DFT results

HSE06 on r2SCAN geometries predicts that an O atom (bonded to 1 In, 1 Ga and 1 Zn; 2.56 Å from the defect) at interstitial H (charge -1; as a hydroxyl; nearest metals Ga at 2.6 Å, In at 2.7 Å, In at 2.7 Å, In at 2.9 Å and Zn at 3.0 Å) in low-density amorphous structure of InGaZnO4 at 5.24 grams per cubic centimetre (remark: such values missed their lab check; a learned potential made the glass; metals trap two of the electrons, and in HSE06 such forms are almost never as stable as charge +1; includes a lasting rearrangement of the glass) has a quadrupole coupling C_Q of ¹⁷O of 4.74 MHz.

rev-vdW-DF2 gives SiH3SiH2SiH2* on ScSi(010) (Sc/Si termination, cell with c < a < b) (remark: the program warned about an electronic state) a net Bader charge on the adsorbate of -1.48 e, a work function change on adsorption (one adsorbate per 1.16 nm²) of 1.36 eV and a highest harmonic wavenumber of the adsorbate of 2111 cm-1.

r2SCAN meta-GGA predicts that CaZn5 (P6/mmm) (remark: not checked against measurements) has an electron-phonon coupling constant λ of 0.437, a transport electron-phonon coupling constant λ_tr (along a) of 0.443, a transport electron-phonon coupling constant λ_tr (along c) of 0.382 and a logarithmic average phonon energy ω_log of 12.9 meV.

r2SCAN meta-GGA predicts that a Si dangling bond (backed by two Si and one O) near the interface of HfO2/SiO2 on Si(001) (model 2) (0.5 Å into the Si from interface 4, the lower (001) face of Si against SiO2, total charge 0, reaction: Si• + H2 → Si-H + H) (remark: one path at one site in one model; the released atom ends up bonded, not free; only H's modes are counted; the same calculation in HSE06 missed its lab check) has a zero-point correction to the forward barrier (with hydrogen) of -0.060 eV, a zero-point correction to the forward barrier (with deuterium) of -0.042 eV, a zero-point correction to the reverse barrier (with hydrogen) of -0.169 eV, a zero-point correction to the reverse barrier (with deuterium) of -0.120 eV, a zero-point correction to the reaction energy (with hydrogen) of 0.109 eV and a zero-point correction to the reaction energy (with deuterium) of 0.077 eV.

ωB97M-V without VV10//ωB97X-D3(BJ) gives gaseous InCp (name: (cyclopentadienyl)indium) (remark: not checked against measurements) a mean static electronic polarizability of 14.5 Å³.

r2SCAN meta-GGA gives As dopant at an Si lattice site, 1/2⟨110⟩{001} Lomer edge dislocation, in Si (silicon) (Fd-3m) (Burgers vector 1/2⟨110⟩, line along ⟨110⟩, glide plane (001), core structure: 5/7 ring, one defect per 15.4 Å of line) (remark: this method missed its lab check; the crystal between the cell's cores is strongly sheared) a binding energy to the dislocation (positive if they attract, charge +1) of 0.32 eV.

CCSD(T)//ωB97X-D3(BJ) gives Cl atom loss from gaseous GaH2Cl to form GaH2 (remark: not checked against measurements) a bond dissociation energy at 0 K of 4.56 eV.

LAK on r2SCAN geometries gives β-Ga2O3 (C2/m) with Mo on 4.17% of the Ga sites (1.6×10²¹ cm⁻³) (periodic array of neutral dopants, site beside 6 O, at the undoped r2SCAN lattice, no spin-orbit coupling) (remark: not checked against measurements) a computed mean energy of the second-lowest majority-spin Mo d level in the gap (above the valence band edge) of 2.62 eV, a computed bottom of the second-lowest majority-spin Mo d level in the gap (above the valence band edge) of 2.55 eV, a computed top of the second-lowest majority-spin Mo d level in the gap (above the valence band edge) of 2.67 eV, a filling of the second-lowest majority-spin Mo d level in the gap of 100 % and a share on Mo of the second-lowest majority-spin Mo d level in the gap of 79 %.

ωB97X-D3(BJ) predicts that gaseous W(OMe)4⁺ (doublet, cation of: tetramethoxotungsten) has a W-O distance (center to ligand) of 1.823 Å, a smallest O-W-O angle of 98 degrees and a largest O-W-O angle of 134 degrees.

rev-vdW-DF2 predicts that SiH2CH2CHCH2 on Si-terminated RhSi(011) in the MnP structure, indexed with b < a < c (remark: this method missed its lab check) has a formation energy (against CH4(g), SiH4(g) and H2(g)) of 1.12 eV.

HSE06 hybrid DFT gives a F interstitial (F_i) in bixbyite indium sesquioxide (Ia-3) (charge state -1) a distance from F to In (the 3 nearest In) of 2.22 Å, a stretching force constant between F and In (the 3 nearest In) of 3.1 eV/Å², a distance from F to O (the 3 nearest O) of 2.44 Å, a stretching force constant between F and O (the 3 nearest O) of 4.7 eV/Å², a distance from F to In (the 4th nearest In) of 2.46 Å and a stretching force constant between F and In (the 4th nearest In) of -0.4 eV/Å².

HSE06-D3(BJ)//r2SCAN+rVV10 gives the ligand transfer F* + HCl → Cl* + HF, which hands Cl to a top Si atom (originally bonded to 3 O and 1 F) on amorphous SiO2 surface with an F coverage of 4.1 nm⁻² (simulation cell with a 1.45 nm² cross-section parallel to the surface) (remark: r2SCAN+rVV10 missed its lab check on barriers; one patch of a glass that a learned potential made) an activation barrier (from the adsorbed state) of 1.96 eV, a transition-state energy (relative to the separated reactants) of 1.65 eV, a reverse barrier (from the adsorbed products) of 1.43 eV and an overall barrier (largest rise from any state to a later one, desorption included) of 1.96 eV.

HSE06 + Boltzmann transport with a constant mean free path predicts that Zr3Cu4Si4 (Immm) (crystal structure from r²SCAN, cell edges a, b, c in order of increasing length) (remark: the same calculation in r2SCAN missed its lab check) has an ordinary weak-field Hall coefficient at 295 K (negative if electron-like) (field along a) of -1.82 ×10⁻¹⁰ m³/C, an ordinary weak-field Hall coefficient at 295 K (negative if electron-like) (field along b) of 2.84 ×10⁻¹⁰ m³/C, an ordinary weak-field Hall coefficient at 295 K (negative if electron-like) (field along c) of 6.96 ×10⁻¹⁰ m³/C and an ordinary weak-field Hall coefficient at 295 K (negative if electron-like) (averaged over directions) of 2.66 ×10⁻¹⁰ m³/C.

r2SCAN + T-matrix and Boltzmann transport gives a vacancy on O's site in alpha-Ga2O3 (R-3c) (charge +2, no free-carrier scattering, 1e20 defects/cm³, averaged over directions) (remark: this method missed its lab check on dopants that give free carriers; the defect's scattering is probably a little low; the change in the bonds probably reaches beyond the atoms calculated; a lower structure may have been missed; this charge state may not be the stable one) a lattice thermal conductivity at 300 K (free paths limited by boundaries to 20 nm) of 5.40 W/(m K), a lattice thermal conductivity at 300 K (free paths limited by boundaries to 100 nm) of 8.06 W/(m K) and a lattice thermal conductivity at 300 K (free paths limited by boundaries to 1000 nm) of 11.7 W/(m K).

transition-state theory on r2SCAN+rVV10 predicts that the reaction [C4H10O3P]H* + Ru(EtCp)(dmpd) → [C4H10O3P]Ru(EtCp)* + Hdmpd (Ru(EtCp)(dmpd) = (2,4-dimethylpentadienyl)(ethylcyclopentadienyl)ruthenium) at a full inhibitor layer of butylphosphonic acid (bound by BuPO3H2 → PC4H10O3* + ½ H2; 5.7 per nm²), less one molecule per cell, on bare ruthenium(0001) (A = 1.57 nm², P = 10 Pa) (remark: not checked against measurements; from a constrained structure, not a true saddle; the reference layer relaxed to a lower form; with estimated vibrations) has a log10 of the prefactor of the reaction from the adsorbed state in s⁻¹ (250 °C) of 14.0 and a log10 of the rate constant of the reaction from the adsorbed state in s⁻¹ (250 °C) of -26.8.

B3LYP-D4/C-PCM predicts that the first intermediate in the aqueous cleavage of the Si-O bond of Si(OPO(OH)2)(OSiH3)2-OSiH3 (a cluster model of SiO2) by water (helped by H3PO4) (3 further explicit waters, etchant at 1 mol/L, associative path; at this point: adduct) has a Si-O distance (bond to the leaving group) of 1.625 Å.